DFT results

the reactant complex of the gas-phase protolysis Zr(OH)2F2 + H2O → Zr(OH)3F + HF, singlet / r2SCAN-D4//ωB97X-D3(BJ) (remark: not checked against measurements) / ΔH_298 with respect to the isolated reactants: -59.8 kJ/mol
amorphous gallium zinc oxide with an atomic Ga:Zn ratio of 5:1, O atom (bonded to 2 Ga and 1 Zn; 3.73 Å from the defect) at interstitial H (charge +1; as a hydroxyl; nearest metals Ga at 2.4 Å, Zn at 2.6 Å, Ga at 2.6 Å, Zn at 3.1 Å and Ga at 3.1 Å) / r2SCAN (remark: such values missed their lab check; a learned potential made the glass; includes a lasting rearrangement of the glass) / ¹⁷O quadrupole coupling constant (C_Q): 6.03 MHz / asymmetry parameter of the nuclear quadrupole interaction: 0.45
the gas-phase dissociative electron attachment e⁻ + AlMe2(NC4H8) → AlMe2 + NC4H8⁻, ligand: pyrrolidino / ωB97M-V//ωB97X-D3(BJ) (remark: not checked against measurements) / thermochemical threshold at 0 K: 3.61 eV
amorphous SiO2 with 4.1 OH/nm², band of the O-H stretch of hydrogen-bonded OH bonded to Si (the lower in wavenumber of 2 such; one mode per cell) at the reacting site before the step O-H* + SiMe3(OEt) → O-SiMe2(OEt)* + CH4, 1.5 nm² cell / PBEsol (remark: one small patch, and a learned potential made the glass) / average length of the bonds undergoing the stretching vibration: 1.000 angstrom
amorphous gallium zinc oxide with an atomic Ga:Zn ratio of 1:5, O atom (bonded to 4 Zn at 1.94 to 2.12 Å), defect-free, quenched sample 7 / HSE06 on r2SCAN geometries (remark: such values missed their lab check; a learned potential made the glass) / ¹⁷O quadrupole coupling constant (C_Q): -2.46 MHz
monoclinic HfO2 (P21/c), Y-Sn pair (Y(Hf)–Sn(Hf)), in its lowest form at each charge / DD-r2SCAN (remark: the supercell may bias an open shell's anisotropy; not checked against measurements) / minimum principal component of the elastic dipole tensor for q = 0 (positive = expansive): 6.1 eV / intermediate eigenvalue of the elastic dipole tensor in charge state 0 (positive for lattice expansion): 13.9 eV / largest principal value of the elastic dipole tensor in charge state 0 (positive for lattice expansion): 17.3 eV
hexagonal La2O3 (P-3m1), vacancy-Zr pair (V(O)–Zr(La)), charge 0, spin 1/2, on the O site with 4 La at a mean 2.39 Å, about Cs symmetry, nucleus: La with 7 O at 2.36 to 2.69 Å, 5.85 Å from the atom with the most spin / HSE06 (remark: this charge is never the stable one) / N↑ − N↓ in the atom's Voronoi cell: 0.011 electrons / integrated d spin density inside the atomic PAW sphere: 0.003 electrons / f component of the site's PAW-sphere spin magnetisation: 0.002 electrons
NbOI2-type TaOBrI monolayer, Br/I bridge-ordered, metals dimerized across Br, relaxed from a polar start / LDA (remark: not checked against measurements; it has no polar well) / repeat distance along the metal-oxygen chains: 3.833 angstrom / halogen-bridged-axis lattice constant: 7.159 angstrom / vertical distance between the topmost and bottommost atoms: 4.18 angstrom / dimerization of the metal atoms, long minus short metal–metal separation across the halogen bridges: 1.256 angstrom
Al2O3 on Al0.25Ga0.75N(0001), O atom (bonded to 3 Al at 1.79 to 1.83 Å; 3.2 Å from the defect's centre; 2.9 Å into the amorphous Al2O3 from the interface at the Ga face (0001) of Al0.25Ga0.75N) at a Ga dangling bond (backed by three N) with added F (charge 0; 0.2 Å into the Al0.25Ga0.75N from the interface at the Ga face (0001) of Al0.25Ga0.75N) in a stack / HSE06 ΔSCF (remark: atoms' shifts narrowly missed their lab check; one small model of the interface; the glass has partly ordered) / O 1s core-level shift with respect to the mean binding energy in the interior of a-Al2O3 without the defect: 0.03 eV
orthorhombic N2OSi2 (Cmc21), Sc substitutional on Si (Sc(Si)), net spin 1 μB at charge 0 and 0 μB at charge -1 / HSE06 (remark: from an extrapolated curve; such barriers missed their lab check, and real ones can be far lower) / classical barrier for hole capture at charge state -1 (configuration-coordinate diagram): 0.00 eV / Marcus activation energy for hole capture by the defect in charge state -1: 0.00 eV
non-crystalline GeSe, one H2O molecule / transition-state theory on rev-vdW-DF2 on r2SCAN+rVV10 geometries (remark: not checked against measurements; a learned potential made the glass; uncertain by an order of magnitude or more; a real film may be far more permeable; in some cells a lower path may be missing, or what the saddle joins is unconfirmed, or the barrier is only a lower bound for its path) / 5-cell median of log₁₀ permeability at 200 °C in the dilute limit, with permeability in mol·m/(m²·s·Pa): -24.2 / 5-cell median of log₁₀ permeability at 400 °C in the dilute limit, with permeability in mol·m/(m²·s·Pa): -21.5
OZn, Te substitutional on O (Te(O)), charge +1, spin 1/2, about C1 symmetry, nucleus: O with 4 Zn at 1.95 to 2.01 Å, 3.18 Å from the atom with the most spin / HSE06 / net p-electron spin within the atom's projector augmented-wave sphere: 0.074 electrons